DFT results

We ran r²SCAN+rVV10 shifted to the HSE06 gap on C7H14N4O3 [P-1] and found that its 589 nm refractive index for polarization 43° off the c-axis is 1.49, its n (λ = 589 nm, E at 27° to a) is 1.81 and its 589 nm refractive index along an indicatrix axis inclined at 44° to b is 1.82.

When Mg2CoF6 [R3] is calculated with HSE06, the theoretical band-gap energy is 5.28 eV.

When Ca2MnSbO6 [P21/m] is calculated with r²SCAN+U, the shear modulus is 80.6 GPa, the Young's modulus is 205 GPa, the Poisson's coefficient ν is 0.27, the calculated density is 4.97 g/cm^3, the K is 148 GPa and the universal anisotropy index (5G_V/GR + KV/KR − 6) is 0.35.

We ran r²SCAN+rVV10 on BaYAgTeSe2 [Cmcm] and found that its average Bader volume of Ag is 20.7 Å^3, its average Bader volume of Ba is 27.8 Å^3, its average Bader volume of Y is 15.7 Å^3, its average Bader volume of Te is 38.4 Å^3 and its average Bader volume of Se is 36.1 Å^3.

When La2Pd7Al12 [P-6] is calculated with r2SCAN, the average Bader volume of La is 22.0 Å^3, the average Bader volume of Pd is 28.9 Å^3 and the average Bader volume of Al is 9.6 Å^3.

When Pa2MgSb2N2 [C2/m] is calculated with r2SCAN, the energy separation ΔE to the next valence band is 0.16 eV.

We ran r2SCAN on KNaGeO3 [Pna2_1] and found that its E_form is -1.94 eV per atom.

We ran r²SCAN+rVV10 on BaAu2SnSe4 [I222] and found that its average Bader volume of Ba is 29.0 Å^3, its average Bader volume of Au is 27.4 Å^3, its average Bader volume of Sn is 20.1 Å^3 and its average Bader volume of Se is 31.5 Å^3.

We ran r2SCAN on La3Zn2Ge4 [C2/m] and found that its ωp is 3.10 eV, its RMS Fermi velocity is 4.81 ×10⁵ m/s, its product of resistivity and mean free path is 25.9 ×10⁻¹⁶ Ω m², its smallest intraband plasma frequency is 2.52 eV, its plasma frequency along the direction where it is highest is 3.39 eV and its figure of merit ρλ along the optimal transport axis is 22.5 ×10⁻¹⁶ Ω m².

When ZrSnGe2O7 [C2] is calculated with r²SCAN + spin-orbit coupling, the SOC-induced valence-band spin splitting is 2 meV and the conduction-electron spin splitting is 41 meV.

When Li2AgLaBr6 [R3] is calculated with HSE06, the theoretical minimum direct energy gap is 4.74 eV, the theoretical band gap in the presence of spin-orbit coupling is 4.49 eV and the theoretical minimum direct band gap with spin-orbit coupling is 4.71 eV.

When Sc2PBr2 [P-3m1] is calculated with r²SCAN+rVV10, the atomic volume is 23.2 Å^3/atom.

We ran r2SCAN on Ca2PtZn [Amm2] and found that its spectral extent of optical hyperbolicity is 0.00 eV and its average interband contribution to Im(ε) in the 800–2500 nm range is 26.

When Ti6CrCo5 [Cmmm] is calculated with r2SCAN, the stiffness matrix element C44 is 78.7 GPa, the stiffness matrix element C55 is 79.5 GPa and the stiffness matrix element C66 is 93.0 GPa.

We ran r2SCAN on Au6Ge2Bi [C2/m] and found that its maximum ρλ over the transport axes is 14.3 ×10⁻¹⁶ Ω m².

We ran r²SCAN+rVV10 shifted to the HSE06 gap on K3Sm2AcSe6 [C2/m] (remark: 4f levels left out) and found that its lowest photon energy with direct absorption coefficient α_dir ≥ 1 μm⁻¹ is 3.33 eV, its theoretical onset energy in excess of the band gap Eg is 0.46 eV, its lowest photon energy with direct absorption coefficient α_dir ≥ 10 μm⁻¹ is 3.51 eV, its direct optical absorption coefficient α at λ = 589 nm is 0.00 per μm and its ideal solar cell efficiency for a 0.5 μm thick absorber with direct absorption only is 1.8 %.